First-principles data

According to PBEsol, a (10-10) slab of trigonal SeSn3Te2 in P-3m1, trigonal (slab thickness = 7.6 Å) has an average nearest-neighbor distance of 2.875 Å, a slab thickness d between the centres of the outermost atoms of 7.113 Å and a shortest nearest-neighbor distance of 2.774 Å.
At the PBE0@PBE level, the (010) surface of CaC2-II in C2/c (4.1 Å film) shows a computed electronic band gap of 5.64 eV.
At the PET-MAD-S 1.6+D3(BJ) (machine-learned potential) level, cubic perovskite F3MgRb shows a bulk modulus B of 77 GPa.
According to PBEsol, a neutral missing Hf atom in trigonal HfN3TiZr in P3m1, trigonal (simulation box of 24 atoms) has an electronic DOS in a window of about ±0.4 eV centered on the Fermi energy of 0.315 states/eV per atom.
At the PBEsol level, CaMgCo4S8 in F-43m (remark: doubtful) shows a hole eff. mass (directional harmonic avg.) of 1.722 m_e.
At the PBEsol level, a (100) slab of tetragonal CeRu2Si2 in I4/mmm, tetragonal (slab thickness = 8.3 Å) shows an electron work function of 4.30 eV.
At the MACE-MPA-0 (machine-learned potential) level, monoclinic Al6Co2RhRu3 in P2/m, monoclinic shows a mean atomic volume of 13.0 Å³ per atom.
According to EAM (force field), a (110) slab of CsCl-type AlNi (slab thickness = 6.1 Å) has a surface energy per unit area of 1.91 J/m².